cubic Y₂O₃ in Ia3̄, Al_Y–Ca_Y pair, charge 0, spin 1/2, on the Y site with 6 O at a mean 2.28 Å and the Y site with 6 O at a mean 2.28 Å, about C1 symmetry, nucleus: Y with 6 O at 2.23 to 2.38 Å, 2.28 Å from the atom with the most spin | PBEsol on HSE06 geometries (remark: a lower, rearranged state exists; the isotropic part lacks core polarization) | ⁸⁹Y isotropic hyperfine coupling constant: 5.45 MHz | axial component b of the ⁸⁹Y hyperfine tensor (where A∥ = a + 2b): -0.01 MHz
rutile GeO₂ in P4₂/mnm, Y_Ge, charge 0, spin 1/2, about Cs symmetry, nucleus: Y with 8 O at 2.05 to 3.02 Å, part of the defect, 2.3 Å from the atom with the most spin | HSE (remark: the isotropic part lacks core polarization) | ⁸⁹Y isotropic hyperfine coupling constant: 4.37 MHz | axial component b of the ⁸⁹Y hyperfine tensor (where A∥ = a + 2b): 0.25 MHz